Computed values

Crystal; Space group; Case; Theory; Remark; Isotropic ²⁷Al hyperfine coupling a [MHz]; Axial ²⁷Al hyperfine coupling b (A∥ = a + 2b) [MHz]
wurtzite AlN; P63mc; Ru on Al's site, charge 0, spin 1/2, about C1 symmetry, nucleus: Al with 4 N at 1.84 to 1.89 Å, 3.21 Å from the atom with the most spin; PBEsol on HSE06 geometries; the isotropic part lacks core polarization; 24.0; 1.61